DFT results

BEEF-vdW predicts that ordered In0.8Ga0.2As in No. 119 has a computed energy band gap of 0.0 eV. Measurements on In0.8Ga0.2As (alloy, F-43m) find a band gap of 0.51 eV (film, 300 K, direct, epitaxial single crystal on (100) GaAs, n = 1e17 to 1e18 cm-3, electroreflectance).

HISS+SOC gives the (1 1 0) face of double perovskite Ba2CaTeO6 (5.9 Å thick layer) a computed energy band gap of 4.2 eV.

r2SCAN+D3(BJ) gives a freestanding sheet of As2SSe2 in No. 166 (2L) a computed energy band gap of 0.9 eV. When bulk As2SSe2 (amorphous) is measured, the optical gap is 1.94 eV.

HSE gives the (1 1 0) face of Ca3CuN2O in No. 123 (7.4 Å thick layer) a computed energy band gap of 0.0 eV.

rVV10 gives a freestanding sheet of cobalt monoselenide (CoSe) in No. 166 (2L) a computed energy band gap of 0.0 eV.

RS-DDH gives lead borophosphate (PbBPO5) in No. 154 a computed energy band gap of 7.0 eV.

HSE06+D3(BJ) gives ZrSn3S8 in Cm a computed energy band gap of 1.1 eV.

HSE gives the (11-20) surface of ScSnO2 in R-3m (9.6 Å film) a computed energy band gap of 0.0 eV.

HSEsol predicts that Ti6NiAg3Al2 in No. 107 has a computed energy band gap of 0.0 eV.

optPBE-vdW predicts that a freestanding sheet of Hf3Zr2S8Te2 in No. 8 (2L) (remark: doubtful: the gap is so narrow that the bands may be crossed or inverted) has a computed energy band gap of 0.1 eV.

GW (G0W0@r2SCAN) gives the (0 1 0) face of AuGaS2 in No. 9 (8.4 Å thick layer) a computed energy band gap of 3.3 eV.

AM05 gives Pt6In8Si in No. 148 a computed energy band gap of 0.0 eV.

HISS predicts that MgCd2S2Se in Imm2 has a computed energy band gap of 2.8 eV.

HSE03 predicts that the (1 1 0) face of IrCoCuAl in No. 216 (4.1 Å thick layer) has a computed energy band gap of 0.0 eV.

HISS gives MgZn2S3 in No. 36 a computed energy band gap of 4.3 eV.

N12-SX predicts that the (11-20) face of ScInAl in No. 187 (11.6 Å thick layer) has a computed energy band gap of 0.0 eV.

GGA-PBEsol predicts that the (11-20) face of TiAlN2 in No. 166 (8.7 Å thick layer) has a computed energy band gap of 0.0 eV.

HSE predicts that Cs2Po5 in C2/m has a computed energy band gap of 0.0 eV.

HSE predicts that Ti3PdPt2Ge2Si in No. 38 has a computed energy band gap of 0.0 eV.

r2SCAN-L gives RhCo2Pt in No. 119 a computed energy band gap of 0.0 eV.

GGA-PBEsol gives Y3ScSb3Te in No. 38 a computed energy band gap of 0.0 eV.

HSE predicts that the (1 0 0) face of IrRhNi2 in No. 119 (7.2 Å thick layer) has a computed energy band gap of 0.0 eV.

HSE gives the (0 1 0) face of manganese tetraboride (MnB4) in No. 58 (16.0 Å thick layer) a computed energy band gap of 0.0 eV.

MS-PBEl gives ordered Mg0.75Zn0.25O in No. 8 a computed energy band gap of 3.0 eV.